Simulation summary

Pd6Au5Bi in Immm by r2SCAN -> density of states at the Fermi level with spin-orbit coupling 0.31 per eV per atom
CsLiMnTe2 in I-4m2 by r2SCAN+rVV10 -> avg. Bader vol. (Cs) 38.9 Å³, avg. Bader vol. (Li) 3.8 Å³, avg. Bader vol. (Mn) 17.0 Å³, avg. Bader vol. (Te) 49.6 Å³
Gd3Cu4Sn4 in Immm by r2SCAN -> unscreened Drude plasma frequency ħω_p 2.97 eV, minimum unscreened plasma energy over polarizations 2.43 eV, lowest plasmon frequency 14.13 eV, solar absorptance of an opaque sample 50 %, T_vis of a 10 nm film 25 %, bandwidth of hyperbolic dispersion 0.00 eV
SrCa4P8 in C2/m by r2SCAN -> computed direct gap Eg^dir 1.41 eV
V2W3Cr2 in R-3m by r2SCAN -> site-projected magnetic moment of V -0.57 μ_B, site-projected magnetic moment of Cr 0.74 μ_B
Li6CrH8 in Fm-3m by r2SCAN -> 3d-projected local density of states at the Fermi level per eV per chromium atom 0.66, 1s-projected local density of states at the Fermi level per eV per hydrogen atom 0.058
LaAgAl4Ge2 in R-3m by r2SCAN -> volume per atom 20.9 Å³/atom
ZnFe3(P2O7)2 in P2_1/c by r2SCAN+U -> Vzz(Zn) -3.78 ×10²¹ V/m², η of the EFG at Zn 0.86, magnitude of the Zn quadrupole coupling constant 11.2 MHz, highest zero-field quadrupole resonance frequency of the Zn nuclei 3.02 MHz
ScMgCu4In2 in P4/mmm by r2SCAN -> average partial charge on scandium by Bader partitioning 1.50 e, average partial charge on magnesium by Bader partitioning 1.60 e, average partial charge on copper by Bader partitioning -0.68 e, average partial charge on indium by Bader partitioning -0.20 e
CaYSb in I4/mmm by r2SCAN+rVV10 -> Vzz(Ca) 2.25 ×10²¹ V/m², η of the EFG at Ca 0.20, magnitude of the Ca quadrupole coupling constant 2.22 MHz, highest zero-field quadrupole resonance frequency of the Ca nuclei 0.474 MHz, Vzz(Y) -4.32 ×10²¹ V/m², η of the EFG at Y 0.00
NaErP2S6 in P-1 by r2SCAN -> Vzz(Na) 0.69 ×10²¹ V/m², η of the EFG at Na 0.71, magnitude of the Na quadrupole coupling constant 1.73 MHz, highest zero-field quadrupole resonance frequency of the Na nuclei 0.935 MHz
BaInSn4 in Immm by r2SCAN -> formation enthalpy -0.32 eV atom⁻¹
Rb2HgU3Se8 in P1 by r2SCAN+rVV10 -> μ0M 0.048 T
C12H24Br2N6S3Zn in R3 by r2SCAN+rVV10 -> Vzz(Zn) 2.78 ×10²¹ V/m², η of the EFG at Zn 0.00, magnitude of the Zn quadrupole coupling constant 8.19 MHz, highest zero-field quadrupole resonance frequency of the Zn nuclei 2.46 MHz, Vzz(S) 21.5 ×10²¹ V/m², η of the EFG at S 0.43
Hf3Rh4Al in P4/mmm by r2SCAN -> 5d-projected local density of states at the Fermi level per eV per hafnium atom 0.54, 4d-projected local density of states at the Fermi level per eV per rhodium atom 0.54, 3p-projected local density of states at the Fermi level per eV per aluminum atom 0.28
RbNa2Sn2Br7 in Imm2 by r2SCAN+rVV10 -> average partial charge on rubidium by Bader partitioning 0.91 e, average partial charge on sodium by Bader partitioning 0.87 e, average partial charge on tin by Bader partitioning 1.17 e, average partial charge on bromine by Bader partitioning -0.71 e